{"formula": "RbLiPbCl6", "sg": "P312, No. 149", "case": "(11-20) slab, film thickness 9.9 Å", "xc": "HSEsol", "calculated min. direct gap [eV]": 1.528}
{"formula": "Sr4O3F2", "sg": "C2/m, No. 12", "case": "(010) slab, film thickness 3.6 Å", "xc": "HSE06", "calculated band-gap energy [eV]": 3.06}
{"formula": "CaNiSi3", "sg": "I4mm", "case": "(100) surface, 8.1 Å film", "xc": "r2SCAN", "near-Fermi-level density of states (DOS, window half-width ≈ 0.2 eV) [states/eV per atom]": 0.389}
{"formula": "La4PtZn3", "sg": "P4/mmm", "case": "neutral La-on-Zn antisite (14-fold site), 32-atom cell, from the pure elements", "xc": "rev-vdW-DF2", "remark": "doubtful: it includes the strain energy of another functional's geometry", "E_f [eV]": 1.56}
{"formula": "Ti5Zn2Ga5", "sg": "C2/m", "xc": "HSE06", "enthalpy of formation [eV/atom]": -0.39}
{"formula": "Co3PdNi3", "sg": "I4mm, No. 107", "xc": "PBEsol", "unit cell dimension a [angstrom]": 2.517, "length of lattice vector c [angstrom]": 24.46}
{"formula": "VPd3Au12", "sg": "P4/mmm, No. 123", "case": "neutral vanadium antisite on the Au site (site 2 of 5), 32-atom host supercell", "xc": "PBEsol", "remark": "doubtful: the average over energy may be far from the value at the Fermi level itself, and can even change the other way", "near-Fermi-level density of states (DOS, window half-width ≈ 0.4 eV) [states/eV per atom]": 0.621}
{"formula": "Lu3NiAl3Ge2", "sg": "P-62m, No. 189", "xc": "r2SCAN", "average volume per atom [Å³/atom]": 18.1}
{"formula": "Pb3Sn2SSe4", "sg": "I4/mmm, No. 139", "case": "(100) slab, film thickness 8.5 Å", "xc": "MACE-MPA-0 (machine-learned potential)", "surface energy γ [J m-2]": 0.17}
{"formula": "ordered Ta0.5Nb2.5Ir", "sg": "P-4m2, No. 115", "case": "Zr at the Nb position (Zr_Nb) (site 2 of 2), 1/20 substitution", "xc": "PBEsol", "substitutional energy [eV]": -0.06}
{"formula": "Ta4WRu", "sg": "P4/mmm", "case": "(110) surface, 6.8 Å film", "xc": "r2SCAN", "surface energy γ [J m-2]": 3.02}
{"formula": "VCr2Rh5", "sg": "I4/mmm", "xc": "SOGGA11", "near-Fermi-level density of states (DOS, window half-width ≈ 0.4 eV) [states/eV per atom]": 1.079, "spin polarization around the Fermi energy [%]": 19.39, "maximum local spin moment [Bohr magnetons]": 1.029}
{"formula": "NiS2", "sg": "Pnnm, No. 58", "case": "(100) slab, film thickness 4.5 Å", "xc": "HSE06", "near-Fermi-level density of states (DOS, window half-width ≈ 0.2 eV) [states/eV per atom]": 0.651}
{"formula": "Mo2V2S3Se5", "sg": "P3m1", "case": "Fe substituting for V (next to 6 Se), 1 in 6", "xc": "SevenNet-0 (machine-learned potential)", "remark": "doubtful: it includes the strain energy of another functional's geometry", "substitutional energy [eV]": 1.31}
{"formula": "Y3NiZn2Al3", "sg": "P-62m, No. 189", "case": "(10-10) slab, film thickness 6.0 Å", "xc": "HISS", "calculated band-gap energy [eV]": 0.00}
{"formula": "ordered Mg0.75Zn0.25O", "sg": "Cm, No. 8", "case": "(010) slab, film thickness 4.9 Å", "xc": "LDA", "VBM depth below vacuum [eV]": 5.62}